DFT results

C at the O position complexed with interstitial H (C$_{\mathrm{O}}$–H$_{\mathrm{i}}$) in monoclinic hafnia [P2$_{1}$/c] was studied in DFT (r2SCAN) (remark: C_O–H_i(+7) may not be converged), where its metastable trap level E$_{t}$ − E$_{v}$ (7+/6+) equals 1.29 eV. Ga at the Al position complexed with Zr at the Al position (Ga$_{\mathrm{Al}}$–Zr$_{\mathrm{Al}}$) in sapphire (aluminum oxide) was studied in hybrid DFT (HSE06), where its metastable trap level E$_{t}$ − E$_{v}$ (+/0) equals 6.15 eV, its metastable trap depth E$_{c}$ − E$_{t}$ (+/0) equals 1.96 eV, its metastable trap level E$_{t}$ − E$_{v}$ (0/−) equals 6.00 eV and its metastable trap depth E$_{c}$ − E$_{t}$ (0/−) equals 2.11 eV. Within DFT (r2SCAN), Si at the Hf position complexed with W at the Hf position (Si$_{\mathrm{Hf}}$–W$_{\mathrm{Hf}}$) in ordered Hf$_{0.5}$Zr$_{0.5}$O$_{2}$ [Pc] (ordered mixed crystal) (remark: some electrons of Si_Hf–W_Hf(-3) may be the host's own) is found to have a metastable trap level E$_{t}$ − E$_{v}$ (2−/3−) of 4.16 eV and a metastable trap level E$_{t}$ − E$_{v}$ (3−/4−) of 4.60 eV. Within hybrid DFT (HSE06), Sr on Zr's site next to Sr on Zr's site in monoclinic ZrO2 [P21/c] is found to have a metastable trap level E$_{t}$ − E$_{v}$ (3−/4−) of 1.57 eV and a metastable trap depth E$_{c}$ − E$_{t}$ (3−/4−) of 3.64 eV.